Calculated properties

According to r2SCAN, 1/2[110](001) slip in Si in #227 (glide plane in the 1.36 Å interlayer gap) (remark: not checked against measurements) has a γus (normal relaxation only) of 3029 mJ/m², a fraction of the full slip at which the generalized stacking fault energy peaks, relaxed only along the normal of 0.5 and an ideal shear strength (atoms relaxed only normal to the slip plane) of 26.17 GPa.
According to HSE06 on r²SCAN geometries, 1/3[-12-10](10-10) slip in AlN in #186 (for the 1.79 Å interplanar gap, with 10×10²⁰ conduction electrons per cubic centimetre) (remark: not checked against measurements) has a γus (normal relaxation only) of 2645 mJ/m².
According to LDA on r²SCAN geometries, slip by 1/3[11-20] on (0001) in HfB2 in P6/mmm (between atomic planes 1.74 Å apart) (remark: not checked against measurements) has an unstable stacking energy, atoms relaxed laterally as well as along the fault normal of 3308 mJ/m².
According to PBEsol on r²SCAN geometries, 1/2[1-10](111) slip in AlSb in #216 (shuffle set, εxx = εyy = +2% with x and y in the slip plane) (remark: not checked against measurements) has an unstable stacking energy, atoms relaxed laterally as well as along the fault normal of 786 mJ/m².
At the RPBE on r²SCAN geometries level, 1/2[1-10](110) slip in CoSi2 in #225 (glide plane in the 1.88 Å interlayer gap) (remark: not checked against measurements) shows a γus (normal relaxation only) of 1547 mJ/m².
According to HSE06 on r²SCAN geometries, 1/2[1-10](111) slip in InP in #216 (shuffle-set slip, 10×10²⁰ conduction electrons per cubic centimeter) (remark: not checked against measurements) has an unstable stacking energy, atoms relaxed laterally as well as along the fault normal of 660 mJ/m².
According to PBEsol on r²SCAN geometries, 1/6[11-2](111) slip in BAs in #216 (glide-set plane, p-type with a carrier density of 2×10²⁰ cm^-3) (remark: not checked against measurements) has a γus (normal relaxation only) of 2303 mJ/m² and a generalized stacking fault energy (GSFE) at the end of the slip path, relaxed only normal to the fault plane of 28.1 mJ/m².
At the LDA on r²SCAN geometries level, slip along [001] on the (010) plane of TiSi in #62 (interplanar spacing at the slip plane 1.82 Å, lattice parameters b < c < a) (remark: not checked against measurements) shows a γus (normal relaxation only) of 2346 mJ/m².